| Crystal | Symmetry | System | Functional | Result |
|---|---|---|---|---|
| Ti3SnN | Pm-3m | double counting: fixed, bands: r2scan, kelvin: 600 | r²SCAN+DMFT at 600 K with a fixed double counting, paramagnetic | paramagnet's gap by DMFT 0.0 eV; mass enhancement by DMFT 1.44; paramagnet's largest lasting local moment along one axis by DMFT 0.41 μB |
| Mn-Fe-Al compound MnFeAl | #194 | double counting: fixed, bands: r2scan, kelvin: 600 | r²SCAN+DMFT at 600 K with a fixed double counting, paramagnetic | paramagnet's gap by DMFT 0.0 eV; paramagnet's largest lasting local moment along one axis by DMFT 2.97 μB; largest instantaneous local moment along one axis by DMFT 3.26 μB |
| TiNb2C3 | C2/m | - | r²SCAN+DMFT at 600 K with a fixed double counting, paramagnetic | paramagnet's gap by DMFT 0.0 eV; mass enhancement by DMFT 1.06; electronic heat capacity coefficient γ by DMFT, per formula unit 4.8 mJ/(mol K²); largest instantaneous local moment along one axis by DMFT 1.64 μB; paramagnet's largest lasting local moment along one axis by DMFT 0.05 μB |
| MnNiSi2 | P21 | - | r²SCAN+DMFT at 600 K with a fixed double counting, paramagnetic | paramagnet's gap by DMFT 0.0 eV; largest instantaneous local moment along one axis by DMFT 1.89 μB; lasting local moment by DMFT 0.60 μB |